DFT results

With BLYP, we obtain for Pt3Ni5Ge3Si5 [Pm] a calculated band gap of 0.00 eV.
With DFT-r2SCAN, we obtain for Hf4Co7Ge6 [Im-3m] a volume of 13.8 Å³/atom.
Calculations on FeSi-type RuSi [P213] with DFT-r2SCAN (remark: without LO-TO splitting) yield a highest zone-center phonon of 448 cm-1.
With HSE06@PBE, we obtain for scheelite-type KO4I (using the KO4Br cell parameters) a calculated smallest direct gap of 4.105 eV.
Calculations on TiSn3S8 [R-3m] with vdW-DF-cx (remark: doubtful: it includes the strain energy of another functional's geometry) yield a formation energy of -0.71 eV/atom.
With DFT-PBE, we obtain for Cu2GaAlO4 [P-3m1] a lowest optical phonon at the zone centre (negative if imaginary) of 62.45 cm⁻¹ and a mean electronic relative permittivity of 5.642.
With DFT-PBEsol, we obtain for PbSn2SSe2 [P-3m1] ((11-20) in-plane biaxial strain of -3.6%) a volume of 24.8 Å³/atom.
Calculations on a freestanding sheet of BiSbSeTe2 (in-plane strain: -3%, biaxial) with DFT-PBEsol yield a mean distance to the nearest neighbour of 2.971 Å, a height between the outermost atoms of 7.346 Å, a shortest distance from Te to its first shell of neighbours of 2.945 Å and a longest distance from Te to its first shell of neighbours of 2.997 Å.